Calculated properties

non-crystalline InGaZnO4, O atom (bonded to 1 In, 1 Ga and 2 Zn; 3.91 Å from the defect) at interstitial H (charge +1; as a hydroxyl; nearest metals Zn at 2.2 Å, Zn at 2.4 Å, Zn at 2.7 Å, In at 2.7 Å and In at 2.9 Å) by r²SCAN (remark: not checked against measurements; a learned potential made the glass; without the cell's charged background, about 0.2 eV higher per unit of positive charge; with the core hole its sign may differ) -> initial-state O 1s core-level shift (CLS) from the mean O binding energy in the defect-free film 0.28 eV, initial-state O 1s core-level binding energy shift relative to the same atom in the defect-free structure 0.02 eV